DFT results

1. O2 on Mo(110), with oxygen at 3/8 ML, away from the pair: BEEF-vdW (VASP) E_a for O2 dissociation 0.00 eV, dissociative adsorption energy of O2 -6.61 eV, work function before O2 adsorption 5.37 eV
2. O2 on Pt(111) subjected to +2% strain in the presence of 1/2 ML of O adatoms: the mean of r²SCAN and BEEF-vdW E_a for O2 dissociation 1.49 eV, dissociative adsorption energy of O2 -0.06 eV, work function before O2 adsorption 6.12 eV
3. O2 on an initially clean cobalt (0001) face: BEEF-vdW (VASP, free layers: 2, k points: 12, layers: 4) E_a for O2 dissociation 0.00 eV, dissociative adsorption energy of O2 -4.53 eV, work function before O2 adsorption 5.07 eV
4. O2 on an initially clean titanium (0001) face: HSE06 (our DFT code) E_a for O2 dissociation 0.00 eV, dissociative adsorption energy of O2 -12.88 eV, work function before O2 adsorption 4.64 eV